compound & space group & system & method & remark & result \\
\hline
amorphous HfO2 on monolayer WS2 & - & O atom (bonded to 3 Hf at 2.02 to 2.13 Å; 1.8 Å from the defect's centre; 3.3 Å into the amorphous HfO2 from the interface) at an O vacancy (charge +2; 4.2 Å into the amorphous HfO2 from the interface) in a stack & HSE06 ΔSCF on HSE06+D3(BJ) geometries & atoms' shifts narrowly missed their lab check; one small model of the interface & core-level O 1s binding-energy shift (relative to the same atom without the defect) 1.16 eV \\
initially bare SrO-terminated tetragonal SrTiO3(001) surface with 2 F in place of each of 9.9 O per nm² & - & cell area 1.21 nm² & r2SCAN+rVV10 & a rebuilt layer, which a real surface needn't reach; from a provisional projection & mean ICOHP of the intact back bonds to O before the modification (surface Sr bonded to 1 F of the added atoms) -0.55 eV; mean ICOHP of the intact back bonds to O after the modification (surface Sr bonded to 1 F of the added atoms) -0.54 eV \\
NHNH on the (100) surface of rhodium & - & - & RPBE//rev-vdW-DF2 & the same calculation in rev-vdW-DF2 missed its lab check on binding energies & harmonic free energy of adsorption at 10 Pa (200 °C) -0.75 eV; harmonic free energy of adsorption at 10 Pa (300 °C) -0.48 eV; harmonic free energy of adsorption at 10 Pa (400 °C) -0.21 eV \\
SiH2Cl2* on Ni/Si-terminated NiSi(111) bearing 1.9 pre-adsorbed N,N′-dimethylacetamidinate (Me-amd) ligands per nm² & - & 1.54 nm² cell, Me-amd: N,N'-dimethylacetamidinate & RPBE//rev-vdW-DF2 & the same calculation in rev-vdW-DF2 missed its lab check on clean surfaces; an adsorbed state may be short-lived; the search may have missed a lower arrangement of the layer; the clean surface's cell may differ in width & change in adsorption energy from the clean surface (positive if weaker) -0.13 eV \\
bare GaAs (110) substrate & - & C atom (bonded to 3 H and Al; C-Al 1.95 Å) of intact adsorbed AlMe2Cl, coverage 0.74 × 10¹⁴ cm⁻² & r2SCAN ΔSCF on r2SCAN+rVV10 geometries & its lab check passed, but had no case like this & core-level C 1s binding energy (from the vacuum level of the adsorbate-free surface, calibrated to one measured line) 288.20 eV \\
reaction Ni(acac)* → Ni* + acac* on Al-terminated NiAl(100) & - & acac: acetylacetonate & harmonic transition-state theory on rev-vdW-DF2 & this method missed its lab check on barriers; the saddle is mainly another motion than the bond's breaking & log10 of the forward rate constant in s⁻¹ (200 °C) 10.3; log10 of the forward rate constant in s⁻¹ (300 °C) 10.7; log10 of the forward rate constant in s⁻¹ (400 °C) 11.0; log10 of the backward rate constant in s⁻¹ (300 °C, per site at unit coverages) 7.6 \\
the reaction BF* + H* → HF* + B* on Ir(100) & - & - & rev-vdW-DF2 & not checked against measurements & reaction energy (each species adsorbed separately) 1.68 eV \\
trimethylindium (TMI) on pristine GaP(110) & - & associative (non-dissociative) adsorption at 0.80 nm⁻² & ωB97M-V//r2SCAN+rVV10 & the same calculation in r2SCAN+rVV10 missed its lab check; partly dissociated, with a bond stretched by over 18%; at best metastable, as a reacted form is lower in r2SCAN+rVV10 & adsorption energy (negative if bound) -1.55 eV \\
α-cristobalite SiO2(101) surface with 4.9 single silanol groups per nm² & - & surface O atom (bonded to H and Si, and to Hf of the adsorbate; level with the adsorbate-free surface's top heavy atom) beside the adsorbed product of the step O-HfCl3* + AcOH → O-HfCl2(OAc)* + HCl (earlier: HfCl4 binds at O-H and loses Cl as HCl), coverage 0.61 × 10¹⁴ cm⁻² & r2SCAN+rVV10 & the product may have lower forms & bond length O-H 0.97 Å; bond length O-Si 1.67 Å; bond length O-Hf (to the adsorbate) 2.37 Å \\
amorphous Ga-Zn oxide (Ga:Zn = 1:2) & - & O atom (neighbours Ga at 1.85 Å (which has 4 O), Zn at 1.92 Å (4 O), Zn at 1.94 Å (4 O)), defect-free, quenched sample 1, 1 eV broadening, energy scale calibrated to ZnO's measured peak & r2SCAN with half a core hole & not checked against measurements; a learned potential made the glass & peak cross-section of the O K-edge absorption (1st of 3 peaks) 1.00 Mb; peak cross-section of the O K-edge absorption (2nd of 3 peaks) 0.87 Mb; peak cross-section of the O K-edge absorption (3rd of 3 peaks) 0.68 Mb \\
reaction Ru(acac)2(CO)2* → Ru(acac)(CO)2* + acac* on Al-terminated RuAl(100) precovered with 22.3 Ru per nm² & - & 1.61 nm² cell, acac: acetylacetonate & RPBE//rev-vdW-DF2 & the program warned about an electronic state; the search may have missed a lower arrangement of the layer; the clean surface was searched harder than the layer; DFT didn't follow the whole path; it binds differently on the clean surface & energy of the transition state less that on the clean surface, both relative to the gas 0.08 eV \\
O vacancy with extra NH, near the a-HfO2/a-Al2O3 interface & - & 0.1 Å deep in a-Al2O3, measured from interface 1 & hybrid DFT (HSE06) & one site in one model; the passivant doesn't stay bonded at the defect & net spin moment (charge state -2) 0.00 μB \\
(001) facet of monoclinic-phase HfO2, fluorinated to 7.6 bridging F per nm² & - & Cl atom (bonded to B, and to Hf of the surface) of intact adsorbed BCl3, coverage 0.95 × 10¹⁴ cm⁻² & PBEsol ΔSCF on r2SCAN+rVV10 geometries & not checked against measurements; one of several forms of this termination; the surface is metastable, as it has a lower form; partly dissociated, with a bond stretched by over 18% & core-level Cl 2p3/2 binding-energy shift (relative to Cl bonded to B in gaseous BCl3) -2.46 eV \\
wurtzite AlN & P63mc, hexagonal & defect pair of sulfur at the nitrogen position and an aluminum vacancy, charge +1, spin 3/2, about Cs symmetry, nucleus: Al with 4 N at 1.88 to 1.89 Å, 1.88 Å from the atom with the most spin, mean of 2 alike, the lower in isotropic coupling's size of 2 such & r2SCAN on HSE06 geometries & the ground state is unsure & quadrupole coupling eQVzz/h of ²⁷Al 3.79 MHz; net spin on the atom (in its Voronoi cell) -0.001 electrons \\
gaseous RuO2H & - & name: hydridodioxoruthenium & binary-encounter-Bethe (BEB) theory on G0W0 levels//ωB97X-D3(BJ) & not checked against measurements & total electron-impact ionization cross section at 12 eV 0.152 Å²; total electron-impact ionization cross section at 15 eV 0.885 Å²; total electron-impact ionization cross section at 20 eV 2.67 Å²; total electron-impact ionization cross section at 30 eV 5.19 Å²; total electron-impact ionization cross section at 50 eV 7.49 Å²; total electron-impact ionization cross section at 70 eV 8.22 Å² \\
interstitial Bi in a-SiN:H with 20 at.% H & - & charge state +3, EF at midgap, averaged over the lowest-energy site of each cell & HSE06 on r2SCAN geometries & not checked against measurements; the glass is a bond-switching model; the guest binds to a flaw of the glass in some cells & solution energy (against a free Bi atom) 2.91 eV \\